compound  space group  theory  energy of formation [eV per atom]  experiment
hexagonal ScNiP  P-62m  r2SCAN  -1.2  -
tetragonal Co<sub>2</sub>VO<sub>4</sub>  P4<sub>1</sub>  r2SCAN+U  -1.8  -
orthorhombic TiTcO<sub>4</sub>  Cmmm  r2SCAN+U  -2.5  -
orthorhombic Mn<sub>6</sub>CoB<sub>6</sub>  Cmmm  r2SCAN  -0.4  -
trigonal Rb<sub>4</sub>Li<sub>2</sub>Pr<sub>4</sub>Bi<sub>5</sub>  P-3m1  r2SCAN  -0.8  -
rhombohedral Ca<sub>4</sub>PtP<sub>2</sub>  R-3m  HSE06  -1.1  -
monoclinic sodium lutetium double tungstate  C2/c  PBEsol  -2.5  -
monoclinic NaYSe<sub>2</sub>  P2/m  r2SCAN  -1.9  -
tetragonal Pb<sub>2</sub>Hg<sub>4</sub>CdF<sub>10</sub>  P4/mmm  r2SCAN  -2.0  -
cubic Mn<sub>2</sub>CoNi  Fm-3m  r2SCAN  -0.3  -
Be(OH)2  P212121  r2SCAN+rVV10  -1.9  formation enthalpy -902.5 kJ/mol (298 K)
Rb2CaFeH6  Fm-3m  PBE  -0.1  -
MnFeSiO4  Pnma  r2SCAN+U  -2.4  -
TlBC4N4  I41/a  r2SCAN  0.2  -
monoclinic Eu<sub>2</sub>SiSe<sub>4</sub>  P2<sub>1</sub>  r2SCAN+rVV10  -1.6  -
triclinic Pt<sub>2</sub>Ge<sub>3</sub>Ir<sub>2</sub>S<sub>5</sub>  P1  r2SCAN  -0.6  -
rhombohedral KAcTe<sub>2</sub>  R-3m  PBEsol  -1.4  -
orthorhombic Y<sub>3</sub>Tc<sub>5</sub>NiSi<sub>6</sub>  F222  r2SCAN+rVV10  -0.7  -
tetragonal ZrTaRu<sub>2</sub>Sb<sub>2</sub>  I-42d  PBE  -0.5  -
LaRuP  P4/nmm  PBE  -1.0  -
cubic calcium hexafluorozirconate  Ia-3  r2SCAN0  -4.2  -
rhombohedral TlCrSe<sub>2</sub>  R-3m  r2SCAN  -0.7  -
tetragonal SmOsSi<sub>3</sub>  I4mm  PBE  -0.6  -
rhombohedral barium titanium sulfide  R-3m  r2SCAN  -1.9  -
NbReO6  P4  r2SCAN+U  -2.3  -
cubic TmMgPt<sub>2</sub>  Fm-3m  PBE  -1.1  -
orthorhombic MgS<sub>2</sub>  Pnnm  r2SCAN  -1.1  -
cubic Lu<sub>3</sub>CdN  Pm-3m  r2SCAN  -1.0  -
tetragonal thorium(IV) chloride  I4<sub>1</sub>/a  r2SCAN+rVV10  -2.6  formation enthalpy -1186.8 kJ/mol, or -2.4601 eV/atom (tetragonal, 298 K)
rhombohedral La<sub>2</sub>Pt<sub>6</sub>Au  R-3m  r2SCAN  -0.9  -
monoclinic Ba<sub>2</sub>LuBeO<sub>3</sub>(BO<sub>3</sub>)  Cm  r2SCAN  -3.2  -
Li9Sm3Zn4  P4/mmm  PBEsol  -0.1  -